O vacancy holding one H in amorphous In-Sn oxide (In:Sn = 9:1), mean over sites
functional: HSE06 + transition-state theory with r2SCAN prefactors
remark: a learned potential made the glass; not checked against measurements; in r2SCAN it would probably ionise first at most sites
log10(k/s⁻¹) for the lowest-barrier M–H → hydroxyl conversion at 100 °C, q = +1: -3.8
log10(k/s⁻¹) for the lowest-barrier M–H → hydroxyl conversion at 250 °C, q = +1: 1.0
log10(k/s⁻¹) for the lowest-barrier M–H → hydroxyl conversion at 400 °C, q = +1: 3.7

an interstitial N2 molecule in amorphous In-Ga-Zn oxide (In:Ga:Zn = 5:1:6), mean over sites beside voids
functional: r2SCAN + transition-state theory
remark: a learned potential made the glass; not checked against measurements; a lower hop is often missed; one hop doesn't show how mobile it is
common logarithm of the N2 jump rate over the lowest barrier, per second, 100 °C, charge state 0: -10.0
common logarithm of the N2 jump rate over the lowest barrier, per second, 250 °C, charge state 0: -3.4
common logarithm of the N2 jump rate over the lowest barrier, per second, 400 °C, charge state 0: 0.2